{"formula": "orthorhombic Pt3Sb2 (110) surface", "sg": "No. 72", "case": "thickness t = 22.3 Å", "xc": "HSE06 hybrid DFT", "theoretical band gap [eV]": 0.0}
{"formula": "Ca2Pd3", "sg": "P4/mbm", "case": "(100) surface, 14.0 Å film", "xc": "OFR2", "density of electronic states g(E) within roughly 0.2 eV on either side of the Fermi level [states/eV per atom]": 0.335}
{"formula": "tetragonal CaCuSn (100) surface", "sg": "No. 129", "case": "thickness t = 4.4 Å", "xc": "r2SCAN+D3(BJ)-ATM", "surface energy [J/m²]": 1.0}
{"formula": "orthorhombic CsRbPdSe2", "sg": "No. 44", "case": "neutral rubidium vacancy, supercell size: 35 atoms, reference: pure elements", "xc": "DFT (PBEsol)", "formation enthalpy [eV]": 2.1}
{"formula": "SrMgIrGe2", "sg": "I-4m2", "case": "Si substituting for Ge, 1 in 10", "xc": "r2SCAN+SOC", "remark": "doubtful: it includes the strain energy of another functional's geometry", "energy of substitution [eV]": -0.1}
{"formula": "TeS", "sg": "P212121", "case": "neutral S vacancy (site 1 of 2), 32-atom cell", "xc": "r2SCAN+D3(BJ)", "mean radial displacement of the defect's first coordination shell (positive outward) [angstrom]": -0.105, "maximum change in position of a host atom [angstrom]": 1.190}
{"formula": "SrAuBiSe3", "sg": "P21/m", "case": "(110) surface, 10.8 Å film", "xc": "HISS", "valence band maximum below the vacuum level [eV]": 5.1}
{"formula": "tetragonal SrCrF4", "sg": "No. 140", "case": "neutral chromium on the strontium site, supercell of 24 atoms", "xc": "TASK", "total magnetization of the cell [μB]": 20, "largest atomic spin magnetic moment [μB]": 3.897}
{"formula": "monoclinic BiBO3 (001) surface", "sg": "No. 14", "case": "thickness t = 7.9 Å", "xc": "HSE06 hybrid DFT", "electron affinity χ [eV]": 1.9}
{"formula": "triclinic Rh8Al5Ga3", "sg": "No. 1", "xc": "DFT (PBEsol)", "highest phonon frequency at q = 0 for the cell used in the calculation [cm⁻¹]": 371.8, "mixing enthalpy with respect to P213 RhAl and P213 RhGa [meV per atom]": -0.961}
{"formula": "Cu2Sb-type MnAlGe", "case": "silicon substitutional on manganese, 25% Si doping", "xc": "HISS", "density of electronic states g(E) within roughly 0.4 eV on either side of the Fermi level [states/eV per atom]": 0.235, "spin polarization near the Fermi level [%]": 5.81, "total magnetization of the cell [μB]": 8.549, "largest atomic spin magnetic moment [μB]": 3.548}
{"formula": "orthorhombic TiWMo4Cr2C8", "sg": "No. 42", "xc": "DFT (PBEsol)", "cell volume per atom [Å^3/atom]": 10}
{"formula": "In5GaTeSe5", "case": "neutral tellurium on the selenium site (site 2 of 5) in a sheet, supercell of 36 atoms", "xc": "r2SCAN meta-GGA", "theoretical largest eigenvalue gap in the neighborhood of the Fermi level [eV]": 1.862, "theoretical highest occupied to lowest unoccupied eigenvalue gap [eV]": 1.862}
{"formula": "orthorhombic Sr2Pd4InAs3", "sg": "No. 21", "case": "cadmium substitutional on palladium (site 1 of 3), 1-in-12 replacement", "xc": "HSE06 hybrid DFT", "energy of substitution [eV]": 0.7}
{"formula": "orthorhombic Mg2Zn3O5", "sg": "No. 44", "xc": "r2SCAN+D4", "remark": "doubtful: it includes the strain energy of another functional's geometry", "E_form [eV atom⁻¹]": -2.2}
{"formula": "monoclinic In10N2AsP5Sb2", "sg": "No. 6", "xc": "DFT (PBEsol)", "density of electronic states g(E) within roughly 0.4 eV on either side of the Fermi level [states/eV per atom]": 0.096, "mixing enthalpy with respect to R3m In5NAs3Sb and R3m In5NP3Sb [meV per atom]": 1.756}
{"formula": "monoclinic Tl2ReBr6", "sg": "No. 12", "case": "atomically thin sheet, 1-layer", "xc": "SCAN", "remark": "not the ground state", "net magnetization [Bohr magnetons per atom]": 0.3}
{"formula": "Ti3GeN", "sg": "Cmcm", "case": "neutral C interstitial, 30-atom cell", "xc": "HSE06 hybrid DFT", "density of electronic states g(E) within roughly 0.4 eV on either side of the Fermi level [states/eV per atom]": 0.374}
{"formula": "orthorhombic TaAu5", "sg": "No. 38", "case": "hafnium substitutional on tantalum, 1-in-6 replacement", "xc": "DFT (PBEsol)", "density of electronic states g(E) within roughly 0.4 eV on either side of the Fermi level [states/eV per atom]": 0.493}
{"formula": "4H-Ag", "sg": "No. 194", "case": "substitutional lutetium impurity (site 2 of 2), 1-in-36 replacement", "xc": "DFT (PBEsol)", "remark": "doubtful", "energy of substitution [eV]": -0.9}
{"formula": "tetragonal MnIr2Co", "sg": "No. 123", "case": "iron substitutional on manganese, 1-in-8 replacement", "xc": "r2SCAN meta-GGA", "remark": "doubtful: the cells may be in different spin or electronic states, so their differences needn't come from the stated change", "energy of substitution [eV]": 1.2}
{"formula": "Hf2Ga2Al", "sg": "Fdd2", "case": "neutral Ga-on-Al antisite, 30-atom cell, from the pure elements", "xc": "DFT (PBEsol)", "formation enthalpy [eV]": -0.1}
{"formula": "monoclinic In2Ga2As3Sb (010) surface", "sg": "No. 8", "case": "thickness t = 8.4 Å", "xc": "DFT (PBEsol)", "surface energy [J/m²]": 0.5}
{"formula": "monoclinic Ti5MoC6 (010) surface", "sg": "No. 12", "case": "thickness t = 13.7 Å", "xc": "MS-B86bl", "remark": "doubtful: it includes the strain energy of another functional's geometry", "surface energy [J/m²]": 3.5}
{"formula": "tetragonal Ag4Al5 (100) surface", "sg": "No. 139", "case": "thickness t = 17.1 Å", "xc": "MGGAC", "vacuum work function [eV]": 4.4}
{"formula": "tetragonal Ag6SnSb", "sg": "No. 123", "case": "magnesium substitutional on tin, 1-in-4 replacement", "xc": "DFT (PBEsol)", "remark": "doubtful", "density of electronic states g(E) within roughly 0.4 eV on either side of the Fermi level [states/eV per atom]": 0.298}
{"formula": "monazite-type SrSeO4 (001) surface", "case": "thickness t = 6.9 Å", "xc": "HSE06 hybrid DFT", "surface energy [J/m²]": 0.3}
{"formula": "BaNi4O8", "sg": "R-3m", "case": "Mn substituting for Ni (site 1 of 2), 1 in 8", "xc": "DFT-LDA", "total magnetization of the cell [μB]": 6.058, "largest atomic spin magnetic moment [μB]": 2.431}
{"formula": "tetragonal Ru2RhAl3 (110) surface", "sg": "No. 123", "case": "thickness t = 8.4 Å", "xc": "r2SCAN-L", "remark": "doubtful: it includes the strain energy of another functional's geometry", "surface energy [J/m²]": 2.2}
{"formula": "orthorhombic Ni2Pt2AlSi7", "sg": "No. 42", "xc": "DFT-LDA", "density of electronic states g(E) within roughly 0.4 eV on either side of the Fermi level [states/eV per atom]": 0.221}
{"formula": "monoclinic Sn2TeSe6", "sg": "No. 12", "case": "atomically thin sheet, 2 monolayers", "xc": "r2SCAN+D3(BJ)", "cleavage energy E_cl [J/m²]": 0.3}
{"formula": "monoclinic Sr3WO6", "sg": "No. 14", "case": "magnesium substitutional on strontium (8-fold site), 16.7% Mg doping", "xc": "evGW@r2SCAN", "theoretical largest eigenvalue gap in the neighborhood of the Fermi level [eV]": 5.615, "theoretical highest occupied to lowest unoccupied eigenvalue gap [eV]": 5.615}